Calculations on an In atom (bonded to 6 O at 2.07 to 2.35 Å) in amorphous indium-zinc oxide (2:1 In:Zn) (melt-quench model no. 6, without defects) with HSE06 on r2SCAN geometries (remark: such values missed their lab check, which had only other elements; a learned potential made the glass) yield a ¹¹⁵In NQCC (C_Q) of -199 MHz.
Calculations on the gas-phase abstraction Al(CH3CH(CH3)O)(CH3)2 + H → Al(CH3CH(CH2)O)(CH3)2 + H2 with ωB97M-V//ωB97X-D3(BJ) yield an Eckart tunneling coefficient of the highest-lying transition state at 100 °C of 2.3, an Eckart tunneling coefficient of the highest-lying transition state at 200 °C of 1.7, an Eckart tunneling coefficient of the highest-lying transition state at 300 °C of 1.4 and an Eckart tunneling coefficient of the highest-lying transition state at 400 °C of 1.3.
With LAK on r2SCAN geometries, we obtain for an O atom (bonded to 2 In and 1 Ga; 3.93 Å from the defect) at an O vacancy (charge +2; the missing O was bonded to 2 In and 1 Ga; nearest metals Ga at 2.1 Å, In at 2.3 Å, In at 2.4 Å, In at 3.4 Å and In at 3.6 Å) in amorphous indium-gallium oxide (2:1 In:Ga) (remark: such values missed their lab check; a learned potential made the glass) a ¹⁷O quadrupole coupling C_Q (eQV_zz/h) of 3.30 MHz.
Calculations on iridium incorporated on the aluminum sublattice in aluminum nitride AlN (charge -1, spin 3/2, about C3v symmetry, nucleus: Al with 4 N at 1.84 to 1.91 Å, 3.01 Å from the atom with the most spin, mean of 3 alike) with HSE06 yield a ²⁷Al quadrupolar coupling constant of -4.61 MHz, a quadrupole asymmetry parameter of 0.76, a net unpaired spin inside the atomic Voronoi polyhedron of 0.013 electrons, a site-projected net spin of s character (PAW sphere) of 0.001 electrons, a local p-channel spin population (PAW-sphere projection) of 0.002 electrons and an integrated d spin density inside the atomic PAW sphere of 0.003 electrons.
Calculations on a Ge dangling bond (backed by two Si and one Ge) near the interface of SiO2 on relaxed Si0.25Ge0.75(001) (0.9 Å into the Si0.25Ge0.75 from interface 1, total charge 0, reaction: Ge-H + H′2 → Ge-H′ + HH′) with r2SCAN (remark: one path at one site in one model; the same calculation in HSE06 missed its lab check) yield an E(initial) w.r.t. isolated passivated site (q = 0) + gas-phase H2 of -0.01 eV and a transition-state energy relative to the isolated neutral passivated site and gas-phase H2 of 2.99 eV.
Calculations on the band of the Si-O stretch of OH bonded to Si (mixed with the motion of the slab's own bonds; bend of OH bonded to Si; 7 modes per cell) at the reacting site before the step Hf-O-H* + ZrCl4 → Hf-O-ZrCl3* + HCl (earlier: HfCl4 binds at O-H and loses Cl as HCl, then H2O replaces the grafted group's Cl with OH, releasing HCl (three times)) on alpha-cristobalite SiO2 (101) surface carrying 4.9 × 10¹⁴ single silanols/cm² (cell area 1.6 nm²) with PBEsol (remark: not checked against measurements) yield an IR band intensity per simulation cell (electric field along the surface normal) of 360 km/mol.
With HSE06, we obtain for a complex of nitrogen in an interstitial position and zirconium incorporated on the hafnium sublattice in m-HfO2 (charge 0, spin 1/2, about C1 symmetry, nucleus: O with 1 N at 1.38 Å, 2 Hf at 2.16 to 2.22 Å and 1 Zr at 2.32 Å, 1.38 Å from the atom with the most spin) (remark: this charge is never the stable one) a principal component of A(¹⁷O) with the smallest absolute value of 14.0 MHz, a principal component of A(¹⁷O) with the second-largest magnitude of 17.9 MHz, a ¹⁷O A-tensor eigenvalue of largest magnitude of -94.8 MHz and a core contribution to the ¹⁷O Fermi contact term of 29.5 MHz.
Calculations on the ligand transfer F* + B(CH3)3 → CH3* + BF(CH3)2, which hands CH3 to a top Al atom (originally bonded to 2 O and 2 F) on amorphous Al2O3 with 7.2 F per nm² (1.11 nm² cell) with r2SCAN+rVV10 (remark: not checked against measurements; one patch of a glass that a learned potential made; the surface is metastable, as it has a lower form) yield a reactant adsorption energy before reaction (negative means binding) of -0.48 eV, a reaction energy from the separated reactants to the separated products of 0.26 eV, a ΔE from separated reactants to adsorbed products, prior to desorption of -0.01 eV and a product desorption energy of 0.27 eV.